Simulation summary

formula; case; functional; remark; result
a-SiO2 with a surface OH coverage of 4.1 per nm²; "reaction Mo(CO)6 → Mo(CO)5* + CO at a full inhibitor layer of pivalic acid (bound by tBuCOOH + OH* → C5H9O2* + H2O; 2.8 per nm²), 1.45 nm² surface unit cell, gas-phase pressure of 10 Pa"; transition-state theory on HSE06-D3(BJ)//r²SCAN+rVV10; "not checked against measurements; one patch of a glass that a learned potential made; the slab has a lower form; with estimated vibrations"; log10 of the rate constant from the adsorbed state in s⁻¹ at 250 °C -8.0
a-Al2O3 with a surface OH coverage of 7.2 per nm²; "reaction O-H* + Ru(EtCp)2 → O-Ru(EtCp)* + EtCpH (Ru(EtCp)2 = bis(ethylcyclopentadienyl)ruthenium) at a full inhibitor layer of acetic acid (bound by AcOH + OH* → C2H3O2* + H2O; 5.4 per nm²), 1.11 nm² surface unit cell, gas-phase pressure of 10 Pa"; transition-state theory on ωB97M-V//r²SCAN+rVV10; "not checked against measurements; crowded by its periodic images; from a constrained structure, not a true saddle; one patch of a glass that a learned potential made; the reference layer relaxed to a lower form; the slab has a lower form; with estimated vibrations"; log10 of the rate constant from the adsorbed state in s⁻¹ at 250 °C -51.5
amorphous Si3N4 with 4.3 NH2 and 4.3 NH per nm²; "reaction [C5H7O2]* + WCl5 → Cl* + [C5H7O2]WCl4 at a full inhibitor layer of acetylacetone (enol) (bound by Hacac + NH2* → C5H7O2* + NH3; 3.4 per nm²), less one molecule per cell,, 1.16 nm² cell, gas at 10 Pa"; transition-state theory on rev-vdW-DF2//r²SCAN+rVV10; "not checked against measurements; its edge-sharing tetrahedra may be unusually reactive; one patch of a glass that a learned potential made; the slab has a lower form; with estimated vibrations"; log10 of the rate constant from the adsorbed state in s⁻¹ at 400 °C -12.9
native oxide of molybdenum, modeled as amorphous MoO3 with 4.1 OH per nm²; "reaction C3H9Si* + H2 → C3H10Si + H* at a full inhibitor layer of (dimethylamino)trimethylsilane (bound by SiMe3(NMe2) + H* → SiC3H9* + C2H7N; 2.7 per nm²), 1.46 nm² surface unit cell, gas-phase pressure of 10 Pa"; transition-state theory on rev-vdW-DF2//r²SCAN+rVV10; "r2SCAN+rVV10 missed its lab check on layers' densities and losses; one patch of a glass that a learned potential made; with estimated vibrations"; log10 of the rate constant from the adsorbed state in s⁻¹ at 250 °C -10.4
bare Ru(0001); "reaction Ru(chd)(CO)3 → Ru(chd)(CO)2* + CO* (Ru(chd)(CO)3 = tricarbonyl(1,3-cyclohexadiene)ruthenium) at a full inhibitor layer of butanal (bound by butanal → C4H7O* + ½ H2; 3.8 per nm²), less one molecule per cell,, 1.57 nm² cell, gas at 10 Pa"; transition-state theory on rev-vdW-DF2//r²SCAN+rVV10; "not checked against measurements; from a constrained structure, not a true saddle; the inhibitors move aside, over an unknown barrier; the rate leaves out the wait in a deeper state, so may be far too fast; the top may be a constrained point on the way into the layer; with estimated vibrations"; log10 of the rate constant from the adsorbed state in s⁻¹ at 250 °C 6.5
TiN(100) (clean surface); "reaction [C2H6N]* + Ru(EtCp)2 → EtCp* + [C2H6N]Ru(EtCp) (Ru(EtCp)2 = bis(ethylcyclopentadienyl)ruthenium) at a full inhibitor layer of bis(dimethylamino)dimethylsilane (bound by SiMe2(NMe2)2 → SiC4H12N* + C2H6N*; 1.1 per nm²), 1.78 nm² surface unit cell, gas-phase pressure of 10 Pa"; transition-state theory on optB88-vdW//r²SCAN+rVV10; "not checked against measurements; from a constrained structure, not a true saddle; with estimated vibrations"; log10 of the rate constant from the adsorbed state in s⁻¹ at 250 °C -24.9
amorphous HfO2 with 6.7 OH per nm²; "reaction O-H* + HfCp2Cl2 → O-Hf(C5H5)Cl2* + CpH (HfCp2Cl2 = dichlorobis(cyclopentadienyl)hafnium) at a full inhibitor layer of aniline (bound by aniline + OH* → C6H6N* + H2O; 4.2 per nm²), 1.19 nm² cell, gas at 10 Pa"; transition-state theory on HSE06-D3(BJ)//r²SCAN+rVV10; "not checked against measurements; from a constrained structure, not a true saddle; one patch of a glass that a learned potential made; with estimated vibrations"; log10 of the rate constant from the adsorbed state in s⁻¹ at 250 °C -44.8
clean W(110); "reaction HfCp(NMe2)3 → Hf(C5H5)(NMe2)2* + NMe2* (HfCp(NMe2)3 = (cyclopentadienyl)tris(dimethylamido)hafnium) at a full inhibitor layer of ethanethiol (bound by EtSH → C2H5S* + ½ H2; 6.1 per nm²), less one molecule per cell,, 1.48 nm² surface unit cell, gas-phase pressure of 10 Pa"; transition-state theory on optB88-vdW//r²SCAN+rVV10; "not checked against measurements; from a constrained structure, not a true saddle; the inhibitors move aside, over an unknown barrier; with estimated vibrations"; log10 of the rate constant from the adsorbed state in s⁻¹ at 250 °C -23.5
clean Cu(111); reaction SiMe2(nOct)(NMe2) → SiMe2(nOct)* + NMe2* (SiMe2(nOct)(NMe2) = (dimethylamino)dimethyl(octyl)silane), 1.48 nm² surface unit cell, gas-phase pressure of 10 Pa; transition-state theory on rev-vdW-DF2//r²SCAN+rVV10; "this method missed its lab check on sticking probabilities; crowded by its periodic images; with estimated vibrations"; log10 of the rate constant from the adsorbed state in s⁻¹ at 250 °C -5.1
H-terminated Si(100)-(2×1), one H per surface dimer atom; reaction Si2H6 → SiH2(SiH3)* + H* (opening one of the surface's Si-Si bonds), 1.18 nm² surface unit cell, gas-phase pressure of 10 Pa; transition-state theory on rev-vdW-DF2//r²SCAN+rVV10; "this method missed its lab check on sticking probabilities; with estimated vibrations"; log10 of the rate constant from the adsorbed state in s⁻¹ at 250 °C -7.6
Cu2O(100) with a bridging OH density of 5.6 nm⁻², as a model of the native oxide on Cu; "reaction [C4H9S]* + MoCl5 → Cl* + [C4H9S]MoCl4 at a full inhibitor layer of butanethiol (bound by BuSH + OH* → C4H9S* + H2O; 5.6 per nm²), less one molecule per cell,, 1.43 nm² surface unit cell, gas-phase pressure of 10 Pa"; transition-state theory on optB88-vdW//r²SCAN+rVV10; "not checked against measurements; from a constrained structure, not a true saddle; the products lie above the transition state; with estimated vibrations"; log10 of the rate constant from the adsorbed state in s⁻¹ at 400 °C 2.7